DFT results

When one impact of a neutral 25 eV Ar atom on Si(110), with one H on each top Si atom (incident along the normal, on a line that passes 1.30 Å from H 1.2 Å above the top and 1.31 Å from Si at the top, slab at 0 K, depths below the host's highest atom, negative above it) is calculated with r2SCAN molecular dynamics (remark: one trajectory, not a mean), the kinetic energy of the target slab 365.3 fs into the simulation is 7.63 eV and the kinetic energy of the target slab 406.2 fs into the simulation is 6.83 eV.
We ran r2SCAN molecular dynamics on one impact of a neutral 50 eV Ar atom on β-Si3N4(0001) with 6.0 NH2 and 6.0 NH per nm² (incident along the normal, aimed at a point 0.1 Å from the highest Si atom, on a line that passes 0.52 Å from H 0.9 Å above the top and 0.98 Å from N at the top, slab at 0 K, depths below the host's highest atom, negative above it) (remark: one trajectory, not a mean) and found that its kinetic energy of the target slab 29.3 fs into the simulation is 15.76 eV, its kinetic energy of the target slab 31.8 fs into the simulation is 16.38 eV, its kinetic energy of the target slab 60 fs into the simulation is 17.57 eV, its kinetic energy of the target slab 93.5 fs into the simulation is 16.73 eV, its kinetic energy of the target slab 124.1 fs into the simulation is 16.74 eV and its kinetic energy of the target slab 155.5 fs into the simulation is 14.76 eV.
When one impact of a neutral 50 eV Ar atom on bare TiN(100) surface (normally incident, impact parameters 0.63 Å (N, at the top) and 1.49 Å (Ti, 0.2 Å below the top), 0 K, depth zero at the highest host atom, positive inward, negative outward) is calculated with r2SCAN molecular dynamics (remark: one trajectory, not a mean), the kinetic energy of the target slab 245.9 fs into the simulation is 13.55 eV and the kinetic energy of the target slab 370.6 fs into the simulation is 10.04 eV.
We ran r2SCAN molecular dynamics on one impact of a neutral 25 eV Ar atom on GaN(0001) with three Cl for every four top Ga atoms (θ = 0° from the surface normal, impact parameter b = 1.42 Å (Cl, height 1.8 Å) and 0.16 Å (Ga, depth 0.1 Å), T_slab = 0 K, depth = 0 at the topmost host atom, negative above) (remark: one trajectory, not a mean) and found that its kinetic energy of the target slab 227.9 fs into the simulation is 9.39 eV and its kinetic energy of the target slab 438.4 fs into the simulation is 8.48 eV.
We ran r2SCAN molecular dynamics on one impact of a neutral 25 eV H atom on a-SiO2 surface at a free OH coverage of 1.4 per nm² (projectile launched perpendicular to the surface, aimed to miss oxygen 0.6 Å deep by 0.34 Å and silicon 1.2 Å deep by 1.46 Å, 0 K substrate, depths taken from the highest host atom, negative above it) (remark: one trajectory, not a mean; a learned potential made the glass) and found that its kinetic energy of the target slab 5.2 fs into the simulation is 2.52 eV, its kinetic energy of the target slab 6.2 fs into the simulation is 2.57 eV, its kinetic energy of the target slab 15.8 fs into the simulation is 1.60 eV, its kinetic energy of the target slab 26.4 fs into the simulation is 2.15 eV, its kinetic energy of the target slab 37.8 fs into the simulation is 1.97 eV and its kinetic energy of the target slab 48 fs into the simulation is 2.25 eV.
We ran r2SCAN molecular dynamics on one impact of a neutral 35 eV Ar atom on clean (110)-oriented tungsten surface (incident perpendicular to a 0 K slab, targeted 0.1 Å from the middle of the widest opening between the top atoms, undeflected path passing 1.57 Å from one top W atom and 1.73 Å from another, depths positive below and negative above the uppermost host atom) (remark: one trajectory, not a mean) and found that its kinetic energy of the target slab 37.9 fs into the simulation is 7.82 eV, its kinetic energy of the target slab 78.5 fs into the simulation is 13.70 eV, its kinetic energy of the target slab 104.1 fs into the simulation is 11.75 eV, its kinetic energy of the target slab 127.6 fs into the simulation is 8.36 eV, its kinetic energy of the target slab 151 fs into the simulation is 5.39 eV and its kinetic energy of the target slab 193.1 fs into the simulation is 10.49 eV.
We ran r2SCAN molecular dynamics on one impact of a neutral 25 eV Ar atom on clean (110)-oriented copper surface (normal incidence, impact parameters 1.25 Å to top-layer Cu and 1.01 Å to Cu at depth 1.1 Å, slab at 0 K, depth measured from the topmost host atom, positive inward) (remark: one trajectory, not a mean) and found that its kinetic energy of the target slab 41.4 fs into the simulation is 7.86 eV, its kinetic energy of the target slab 43.4 fs into the simulation is 9.49 eV, its kinetic energy of the target slab 65 fs into the simulation is 12.82 eV, its kinetic energy of the target slab 83.8 fs into the simulation is 11.37 eV, its kinetic energy of the target slab 117.3 fs into the simulation is 8.23 eV and its kinetic energy of the target slab 133.7 fs into the simulation is 6.58 eV.